First-principles data

rutile TiO2 (P42/mnm, No. 136), W at the Ti position, charge 0, spin 1, about Cs symmetry, nucleus: Ti with 6 O at 1.99 to 2.06 Å, with the most spin; HSE06 hybrid DFT (remark: hardly checked against measurements for such a metal; much of the isotropic part may be the PAW potential's error; the orbital term is left out, and may be large); principal ⁴⁷Ti hyperfine value (smallest in size): 6.39 MHz; principal ⁴⁷Ti hyperfine value (middle in size): 11.6 MHz; principal ⁴⁷Ti hyperfine value (largest in size): 30.1 MHz; core-polarization part of the isotropic ⁴⁷Ti hyperfine coupling: 25.1 MHz